First-principles data

## Ne + In system (two neutral atoms in free space), lowest electronic state found, the interaction energy over the bare nuclei's repulsion
scalar-relativistic r2SCAN results
remark: not checked against measurements
screening function φ(3 Å): 5.32e-06

## reactant complex of the gas-phase reaction Al(CH3CH(CH3)O)(CH3)2 + SiF(OSiH3)3 → Al(CH3)2F + Si(OSiH3)3(OCH(CH3)2), singlet; second reactant: a molecular model of a fluoride; surface modeled: silica
ωB97M-V//ωB97X-D3(BJ) results
remark: not checked against measurements
enthalpy minus the summed enthalpies of the isolated reactants, all at 298 K: -121.0 kJ/mol

## InGaZnO<sub>4</sub> quenched into the amorphous state at 3 K ps⁻¹, O vacancy (charge +1; the missing O was bonded to 2 In, 1 Ga and 1 Zn; nearest metals Ga at 1.6 Å, Zn at 2.0 Å, In at 2.1 Å, In at 2.5 Å and Zn at 3.3 Å)
HSE06 hybrid DFT results
remark: not checked against measurements; a learned potential made the glass
E(q) − [E(q+1) + E(q−1)]/2 (positive means charge state q is never stable): 0.46 eV

## GaAs:Bi (F-43m, N_Bi = 6.9×10²⁰ cm⁻³, 3.12% of As sites), periodic array of neutral dopants, at the undoped r2SCAN lattice, no spin-orbit coupling
TASK on r2SCAN geometries results
remark: not checked against measurements
zone-folding-corrected conduction-band group velocity relative to the undoped band's, at the Fermi level that one electron per dopant would give: 1.01
fraction of spectral weight remaining in the unfolded conduction band at the one-electron-per-dopant filling level: 97 %
Bi-derived fraction of the conduction band (CB) at the nominal Fermi level for one electron per impurity: 0.8 %
wavefunction weight of the undoped conduction band on the replaced atom, at the nominal Fermi level for one electron per impurity atom: 1.2 %

## monoclinic HfO2 (P21/c), C on O's site next to Y on Hf's site, charge 0, at a 3-fold site of O, C1 symmetry, local vibrational mode: the only one
r2SCAN meta-GGA results
remark: its lab check passed, but had no case like this
harmonic vibrational frequency: 873 cm⁻¹
vibrational frequency in the harmonic approximation with the defect's C labelled as ¹³C rather than ¹²C: 849 cm⁻¹
harmonic vibrational frequency with ¹⁸O substituted for ¹⁶O at an O site 1.48 Å from the defect C atom: 863 cm⁻¹

## HF adsorbed on clean Si(100)-p(2×2) with tilted dimers, 5.1 molecules nm⁻², removal of one surface atom as SiF2(g), 1.18 nm² cell
HSE06//r2SCAN+rVV10 results
remark: not checked against measurements; a rebuilt layer, which a real surface needn't reach; an upper bound
removal energy at the easiest site found, with any ligands taken from the surface: 2.91 eV

## Li2AuIn (F-43m)
r2SCAN + Boltzmann transport results
remark: this method missed its lab check
phonon contribution to the electrical resistivity at 295 K: 8.93 μΩ cm
phonon contribution to the electrical resistivity at 373 K: 11.5 μΩ cm
phonon contribution to the electrical resistivity at 673 K: 21.2 μΩ cm

## AlMe3 adsorbed on hydroxylated α-Al2O3(0001), with 5.1 terminal OH and 5.1 bridging OH per nm², coverage 0.73 per nm², intact
r2SCAN+rVV10 results
remark: not checked against measurements; counts from the monomer, though the vapour can be largely dimers
adsorption energy E<sub>ads</sub> (negative = exothermic): -1.47 eV

## CH<sub>3</sub>C(O)CHO(a) → CH<sub>3</sub>C(O)CO(a) + H(a) on the Cu(111) facet
RPBE//rev-vdW-DF2 results
remark: not checked against measurements
reaction energy relative to isolated adsorbed species, without coadsorbate interactions: 0.35 eV

## cubic Y<sub>2</sub>O<sub>3</sub> (Ia-3), H–O complex (H<sub>i</sub>–O<sub>i</sub>), charge -1, atom: O with 1 H at 1.01 Å, 4 Y at 2.30 to 2.43 Å and 6 O at 2.44 to 2.68 Å, part of the defect
PBEsol ΔSCF on r2SCAN geometries results
remark: such values missed their lab check
O 1s core-level shift (CLS) referenced to the ideal bulk crystal: 0.54 eV

## amorphous SiO<sub>2</sub> with 4.1 OH groups/nm², C atom (in C8H20HfO4; bonded to 3 H and C; C-C 1.51 Å) of reacted Hf(OEt)4 (split into C6H15HfO3 (on O) and C2H5O (on Si)), coverage 0.34 per nm²
r2SCAN ΔSCF on r2SCAN+rVV10 geometries results
remark: not checked against measurements; one small patch, and a learned potential made the glass; the surface is metastable, as it has a lower form; other products may be lower
core-level C 1s binding-energy shift (relative to C bonded to 3 H and C in gaseous Hf(OEt)4): 0.41 eV
initial-state part of the C 1s shift (relative to C bonded to 3 H and C in gaseous Hf(OEt)4): 1.05 eV
final-state (screening) part of the C 1s shift (relative to C bonded to 3 H and C in gaseous Hf(OEt)4): -0.64 eV

## gaseous Ni(CO)3(NMe3), name: tricarbonyl(trimethylamine)nickel
ωB97M-V//ωB97X-D3(BJ) results
remark: not checked against measurements; the double hybrid and the other functionals disagree
vertical ionization energy: 7.19 eV
first adiabatic ionization energy: 6.55 eV

## bare W(110), ordered monolayer of the phosphonic acid C12H27O3P (R-PO(OH)2 → RPO3* + H2, R = dodecyl), 4.72 molecules per nm², 1 per cell
rev-vdW-DF2 results
remark: this kind of calculation missed its lab check
height of the monolayer's topmost atom above that of the uncoated surface, excluding hydrogen atoms: 15.7 Å

## the gas-phase dissociative ionization e⁻ + GaCl(PH3) → Ga(PH3)⁺ + Cl + 2 e⁻
CCSD(T)//ωB97X-D3(BJ) results
remark: not checked against measurements
E<sub>th</sub> (thermochemical, 0 K): 10.01 eV

## gas-phase silyl group transfer between Si(CH<sub>3</sub>)<sub>4</sub> and SiH<sub>4</sub> producing CH<sub>3</sub>Si(CH<sub>3</sub>)<sub>2</sub>SiH<sub>3</sub> and CH<sub>4</sub>
r2SCAN-D4//ωB97X-D3(BJ) results
remark: not checked against measurements
H(TS) − H(separated reactants) at 298 K on the singlet (S = 0) surface: 303.0 kJ/mol

## TaSi<sub>2</sub>(10-12) slab with one Cu atom substituted at the Ta site 0.8 Å below its Si-terminated surface
RPBE on rescaled rev-vdW-DF2 geometries results
remark: the same calculation in rev-vdW-DF2 missed its lab check on pure metals
Cu-for-Ta substitution energy vs. solid copper and tantalum: 1.58 eV
ΔE<sub>seg</sub> (this site minus the equivalent site at 4.2 Å depth): -1.67 eV

## oxygen vacancy near the a-SiO<sub>2</sub>/a-InGaZnO<sub>4</sub> interface (model 2), 3.2 Å into the amorphous InGaZnO4 from interface 1, total charge +2, reaction: H in the O vacancy + H on a nearby anion → the vacancy + H2
HSE06 + transition-state theory with a kT/h prefactor results
remark: one path at one site in one model; may include a change elsewhere in the stack; not checked against measurements
log10(k<sub>f</sub>/s⁻¹) with zero-point energy correction at 125 °C: -2.9
log10(k<sub>f</sub>/s⁻¹) with zero-point energy correction at 400 °C: 3.8

## surface reaction NH<sub>3</sub>_ads → NH<sub>2</sub>_ads + H_ads on Rh(111) with 2.0 × 10¹⁴ cm⁻² of preadsorbed CH<sub>2</sub>CHCH<sub>2</sub>, 1.01 nm² cell
rev-vdW-DF2 results
remark: this method missed its lab check on clean surfaces' barriers
barrier height from the adsorbed reactant to the transition state: 1.29 eV
reverse barrier referenced to the products adsorbed separately: 1.28 eV
transition-state level on the energy profile, with the gas-phase reactant as zero: 0.38 eV
TS energy shift, covered minus clean surface, gas-referenced: 0.15 eV

## bare β-Si<sub>3</sub>N<sub>4</sub> (0001) surface, surface N atom (bonded to 2 Si, and to C of the adsorbate; 0.3 Å below the adsorbate-free surface's top heavy atom; one of 2 alike) beside intact adsorbed aniline, coverage 0.67 per nm²
r2SCAN+rVV10 results
remark: the surface is metastable, as it has a lower form
nitrogen–silicon bond length: 1.70 Å
distance from surface N to the bonded C atom of the adsorbate: 1.49 Å

## amorphous form of In<sub>2</sub>O<sub>3</sub>, O atom (neighbours In at 2.16 Å (which has 5 O), In at 2.16 Å (5 O), In at 2.17 Å (5 O), In at 2.24 Å (7 O)), defect-free, quenched sample 1, rearranged to a lower form, 1 eV broadening, energy scale calibrated to ZnO's measured peak
r2SCAN with a full core hole results
remark: such values missed their lab check; a learned potential made the glass
O K-edge absorption onset at a cross section of 0.25 Mb: 531.65 eV
O K-edge absorption centroid position in the 528–548 eV window: 538.43 eV
1st peak energy in O K-XANES (of 3 peaks): 533.3 eV
photon energy of O K-edge absorption peak 2 of 3: 540.3 eV
O K-edge absorption peak energy (3rd of 3 peaks): 543.9 eV

## the reaction CH3CH(CH2)NCH* → CH3CH(CH)NCH* + H* on Al/Co-terminated CoAl(110)
optB88-vdW//rev-vdW-DF2 results
remark: not checked against measurements
reaction energy relative to isolated adsorbed species, without coadsorbate interactions: 0.14 eV

## the gas-phase dissociation SiFCl2Br → SiCl2Br + F
ωB97M-V//ωB97X-D3(BJ) results
remark: not checked against measurements
D_0: 6.56 eV

## freestanding ZrO<sub>2</sub> membrane with (110) faces and 8 cation layers, derived from the polar oIII polymorph (Pca2_1), polar axis c, 1×2 cell, bare
r2SCAN+rVV10 results
remark: not checked against measurements
effective coordination number (ECoN) of cation layer 1, counted from the surface (average of the two surfaces): 5.2
effective coordination number (ECoN) of cation layer 2, counted from the surface (average of the two surfaces): 6.6
effective coordination number (ECoN) of cation layer 3, counted from the surface (average of the two surfaces): 6.8
effective coordination number (ECoN) of cation layer 4, counted from the surface (average of the two surfaces): 6.8

## the reaction Ir(CH2CHCHCH2)Cp(g) + 47/2 H2O2(g) → Ir(s) + 9 CO2(g) + 29 H2O(g)
r2SCAN+rVV10//rev-vdW-DF2 results
remark: this method missed its lab check, putting depositions too far uphill
electronic contribution to the reaction energy: -77.04 eV
reaction free energy at 200 °C with each gas at 1 bar: -86.13 eV
reaction free energy at 300 °C with each gas at 1 bar: -87.93 eV
reaction free energy at 400 °C with each gas at 1 bar: -89.69 eV

## (Mg, Si) co-doped layered hexagonal AlN with 16.7% Mg and 16.7% Si on the cation sites, layers held flat, stress-free, one quasi-random Al32Mg8Si8N48 cell
DFT-LDA results
remark: not checked against measurements
relative energy (wurtzite phase = 0): 198.6 meV per formula unit

## Ba-doped monoclinic Hf<sub>0.5</sub>Zr<sub>0.5</sub>O<sub>2</sub> (P21/c) with Ba on 3.12% of cation sites and charge-compensating vacancies on 1.56% of O sites, clamped to the polar phase's (111) plane at 0% biaxial strain, in its own lowest orientation, one quasi-random Zr16Hf15BaO63 cell
r2SCAN+rVV10 results
remark: not checked against measurements; the monoclinic phase is strongly distorted
mean optical dielectric constant: 4.69

## dissociative ionization of gaseous FeBr<sub>2</sub>(CO) by electron impact to give FeBr<sub>2</sub> + CO⁺ + 2 e⁻
PBE0-D3(BJ)//ωB97X-D3(BJ) results
remark: not checked against measurements
E<sub>th</sub> (thermochemical, 0 K): 14.58 eV

## O vacancy near the amorphous Al<sub>2</sub>O<sub>3</sub>/β-Ga<sub>2</sub>O<sub>3</sub>(-201) interface, 1.9 Å into the amorphous Al2O3 from interface 2, at a site bonded to 3 Al
r2SCAN meta-GGA results
remark: one site in one model; shallow levels aren't counted; a lower structure may be missing
stable charge across the gap of β-Ga2O3: 2 e

## La<sub>3</sub>Ge<sub>3</sub>Cl<sub>2</sub> (C2/m), r2SCAN structure, axes b < c < a
r2SCAN + SOC + Boltzmann transport with a constant mean free path results
remark: not checked against measurements; without dispersion, so weakly bound layers or chains may lie too far apart
orbital magnetoresistance with the field perpendicular to the current (three-axis average, field × mean free path = 100 T nm): 2.4 %
orbital magnetoresistance with the field perpendicular to the current (three-axis average, field × mean free path = 1000 T nm): 56 %
ordinary (orbital) longitudinal magnetoresistance averaged over three axes at a field–mean-free-path product of 100 T nm: 1.3 %
ordinary (orbital) longitudinal magnetoresistance averaged over three axes at a field–mean-free-path product of 1000 T nm: 19 %

## amorphous TiO<sub>2</sub> with 4.1 OH/nm², reaction C3H9Si* + H2 → C3H10Si + H* at a full inhibitor layer of (dimethylamino)trimethylsilane (bound by SiMe3(NMe2) + H* → SiC3H9* + C2H7N; 3.4 per nm²), 1.46 nm² cell, gas at 10 Pa
transition-state theory on optB88-vdW//r2SCAN+rVV10 results
remark: r2SCAN+rVV10 missed its lab check on layers' densities and losses; one patch of a glass that a learned potential made; with estimated vibrations
common logarithm of the forward reaction rate coefficient (per second, from the adsorbed state) at 250 °C: -10.8

## elementary step CHCCC* + * → CHC* + C2* on Al-terminated Al<sub>3</sub>Ta(110)
r2SCAN+rVV10//rev-vdW-DF2 results
remark: the same calculation in rev-vdW-DF2 missed its lab check
barrier height from the adsorbed reactant to the transition state: 1.77 eV

## polar orthorhombic (Pca21) ZrO2 with Al on 6.25% of the cation sites and compensating vacancies on 1.56% of the O sites, (001) film at -2% biaxial strain, one quasi-random Zr30Al2O63 cell, lowest unconstrained path found for polarization reversal in 32 formula units
HSE06 on r2SCAN+rVV10 geometries results
calculated band gap E<sub>g</sub> (at the transition state): 5.26 eV